First-principles data

At the a photodiode's simulation (drift-diffusion, with HSE06's gap and AMSET on r2SCAN's bands) level, GeSi$_7$ (P-43m, No. 215) shows a photodiode bandwidth of 101.41 GHz, a bandwidth-efficiency product of 15.73 GHz, a saturation current density of 13996.8 A/cm² and a quantum efficiency at 580 nm of 16 %.
At the a photodiode's simulation (drift-diffusion, with HSE06's gap and carriers and r2SCAN+rVV10's spectrum) level, Sc4C3 (I-43d) shows a photodiode bandwidth of 48.44 GHz, a bandwidth-efficiency product of 48.34 GHz, a saturation current density of 30032.3 A/cm² and a quantum efficiency at 850 nm of 100 %.
According to a photodiode's simulation (drift-diffusion, with HSE06's gap and AMSET on r2SCAN's bands), potassium plumbate (K$_2$PbO$_3$) (Cmc2$_1$, No. 36) has a photodiode bandwidth of 1.28 GHz, a bandwidth-efficiency product of 1.28 GHz, a saturation current density of 59.8 A/cm² and a quantum efficiency at 193 nm of 100 %.
At the a photodiode's simulation (drift-diffusion, with HSE06's gap and AMSET on r2SCAN's bands) level, NaCaBiF₆ (P3) (remark: for evenly absorbed light, since the calculation absorbs none) shows a photodiode bandwidth of 0.50 GHz and a saturation current density of 303.9 A/cm².
According to a photodiode's simulation (drift-diffusion from r2SCAN and HSE06, with an input set by hand), orthorhombic perovskite scandium aluminate (wavelength: 193, thickness: 2000, diameter: 50, bias: 3, gap: HSE06, bands: semilocal, hole mobility: 49) (remark: with an input set by hand; for evenly absorbed light, since the calculation absorbs none) has a photodiode bandwidth of 1.17 GHz and a saturation current density of 536.1 A/cm².
According to a photodiode's simulation (drift-diffusion, with HSE06's gap and AMSET on r2SCAN's bands), Na$_4$CdO$_3$ (Cc, No. 9) has a photodiode bandwidth of 2.31 GHz, a bandwidth-efficiency product of 2.31 GHz, a saturation current density of 83.7 A/cm² and a quantum efficiency at 248 nm of 100 %.
According to a photodiode's simulation (drift-diffusion, with HSE06's gap and AMSET on r2SCAN's bands), NaSbP$_2$S$_6$ (P2$_1$, No. 4) has a photodiode bandwidth of 0.24 GHz, a bandwidth-efficiency product of 0.24 GHz, a saturation current density of 24.6 A/cm² and a quantum efficiency at 355 nm of 100 %.
At the a photodiode's simulation (drift-diffusion, with HSE06's gap and AMSET on r2SCAN's bands) level, rock-salt calcium polonide shows a photodiode bandwidth of 2.81 GHz, a bandwidth-efficiency product of 2.81 GHz, a saturation current density of 131.3 A/cm² and a quantum efficiency at 193 nm of 100 %.
According to a photodiode's simulation (drift-diffusion, with HSE06's gap and carriers and r2SCAN+rVV10's spectrum), barium tritelluride (BaTe$_3$) (P-42$_1$m, No. 113) (remark: for evenly absorbed light, since the calculation absorbs none) has a photodiode bandwidth of 0.88 GHz and a saturation current density of 272.4 A/cm².
At the a photodiode's simulation (drift-diffusion, with HSE06's gap and carriers and r2SCAN's spectrum) level, monazite lanthanum phosphate (wavelength: 193, thickness: 1000, diameter: 30, bias: 2, gap: HSE06, bands: hse06) (remark: for evenly absorbed light, since the calculation absorbs none) shows a photodiode bandwidth of 0.64 GHz and a saturation current density of 494.6 A/cm².
According to a photodiode's simulation (drift-diffusion, with HSE06's gap and carriers and r2SCAN+rVV10's spectrum), ScRhTe (F-43m, No. 216) has a photodiode bandwidth of 18.18 GHz, a bandwidth-efficiency product of 18.17 GHz, a saturation current density of 1509.5 A/cm² and a quantum efficiency at 850 nm of 100 %.
At the a photodiode's simulation (drift-diffusion, with HSE06's gap and AMSET on r2SCAN's bands) level, GePSe (Pnna, No. 52) shows a photodiode bandwidth of 3.58 GHz, a bandwidth-efficiency product of 3.58 GHz, a saturation current density of 158.6 A/cm² and a quantum efficiency at 355 nm of 100 %.
According to a photodiode's simulation (drift-diffusion, with HSE06's gap and AMSET on r2SCAN's bands), BaTe$_4$O$_9$ (C2/c, No. 15) has a photodiode bandwidth of 0.93 GHz, a bandwidth-efficiency product of 0.93 GHz, a saturation current density of 127.5 A/cm² and a quantum efficiency at 193 nm of 100 %.
According to a photodiode's simulation (drift-diffusion, with HSE06's gap and AMSET on r2SCAN's bands), Ca$_5$VN$_5$ (Pbcm, No. 57) has a photodiode bandwidth of 2.03 GHz, a bandwidth-efficiency product of 2.03 GHz, a saturation current density of 186.1 A/cm² and a quantum efficiency at 355 nm of 100 %.
According to a photodiode's simulation (drift-diffusion, with HSE06's gap and AMSET on r2SCAN's bands), Cd$_2$Sn$_3$O$_8$ (C2/m, No. 12) (wavelength: 300, thickness: 2000, diameter: 80, bias: 5, gap: HSE06, bands: semilocal) has a photodiode bandwidth of 7.73 GHz, a quantum efficiency at 300 nm of 100 %, a bandwidth-efficiency product of 7.73 GHz and a saturation current density of 542.2 A/cm².
According to a photodiode's simulation (drift-diffusion, with HSE06's gap and AMSET on r2SCAN's bands), lead bismuth oxyiodide (PbBiO$_2$I) (I4mm, No. 107) has a photodiode bandwidth of 2.94 GHz, a bandwidth-efficiency product of 2.93 GHz and a saturation current density of 1365.0 A/cm².